Compound  Method  Remark  Nearest surface Ir distance from adsorbate O [angstrom]  O–O bond length in the adsorbate [angstrom]
O3 adsorbed on Ir(211)  rev-vdW-DF2  a stray imaginary mode, so a lower structure may lie near; some starts fell apart, so it may be short-lived  1.92  1.43